{"compound": "WO2Cl2 + Si2Cl6 → WO2(SiCl3)Cl + SiCl4 (silylation, gas phase)", "method": "ωB97X-D3(BJ)", "W-Si distance (new bond, first product) [Å]": 2.54, "BO_Mayer(W–Si) of the new bond in product 1": 0.86, "partial atomic charge (Hirshfeld) on W in product 1 [e]": 0.67, "newly formed Si–Cl bond distance in product 2 [Å]": 2.02, "Mayer bond order (MBO) of the newly formed Si–Cl bond in the second product": 1.25, "q_Hirshfeld(Si) in product 2 [e]": 0.34}